We ran DFT-PBEsol on TiNbWAl in P4mm and found that its B0 is 171 GPa.